Computed values

RPBE gives an individual Cu ad-atom on Cu(100) whose topmost layer has one in four atoms replaced by Mn (remark: the same calculation in r2SCAN+rVV10 missed its lab check on metal adatoms; the added element's arrangement is assumed) an adsorption energy from the free atom (negative if bound) of -2.564 eV. r²SCAN+rVV10 gives a single Ru adatom on one layer of pseudomorphic Nb on Mo(110) (remark: this method missed its lab check on metal adatoms; the added element's arrangement is assumed) an adsorption energy from the free atom (negative if bound) of -6.186 eV.